With r²SCAN with spin-orbit coupling, self-consistent, we obtain for trigonal Fe6Ge2Mn2ReSc in P3m1 a self-consistent anisotropy constant K in r2SCAN of -2.70 MJ/m³ and a self-consistent anisotropy energy per magnetic atom in r2SCAN of -0.331 meV.

Calculations on hexagonal Co14IrLa3 in P-62m with r²SCAN with spin-orbit coupling, self-consistent yield a self-consistent anisotropy constant K in r2SCAN of 3.13 MJ/m³ and a self-consistent anisotropy energy per magnetic atom in r2SCAN of 0.378 meV.